Task: estimate the HSE06 result for BaSrMo2O8 (space group Pm) (+0.8% biaxial strain in the (100) plane).
Answer: longest Mo–neighbour distance in the first coordination sphere 1.785 Å and out-of-plane strain normal to (100) -0.886 %